DFT results

- ordered Mg0.5Cd0.5Te (P-4m2), antisite Te on the Cd sublattice: r2SCAN+rVV10 with HSE06 band edges (remark: further charges may be stable) (2+/+) defect level above the top of the valence band 0.27 eV, (2+/+) defect level below the bottom of the conduction band 2.10 eV, (+/0) defect level above the top of the valence band 0.68 eV, (+/0) defect level below the bottom of the conduction band 1.68 eV, (0/2-) defect level above the top of the valence band 1.66 eV, (0/2-) defect level below the bottom of the conduction band 0.71 eV
- CsCdP3O9 (Pnma), interstitial H: r2SCAN with HSE06 band edges (+/-) defect level above the top of the valence band 3.85 eV, (+/-) defect level below the bottom of the conduction band 2.57 eV
- Ca5(BO3)3F (Cm), Be substitutional on B, site 4b at 0.42 0.3 0.05: DD-RSH-CAM (0/-) defect level above the top of the valence band 2.93 eV, (0/-) defect level below the bottom of the conduction band 5.42 eV
- Sr4Nb2O9 (strontium niobium oxide) (P63/m), antisite Nb on the Sr sublattice, site 2b at 0 0 0: DFT-HSE06 (3+/2+) defect level above the top of the valence band 3.27 eV, (3+/2+) defect level below the bottom of the conduction band 2.14 eV, (2+/+) defect level above the top of the valence band 3.66 eV, (2+/+) defect level below the bottom of the conduction band 1.76 eV, (+/0) defect level above the top of the valence band 4.19 eV, (+/0) defect level below the bottom of the conduction band 1.22 eV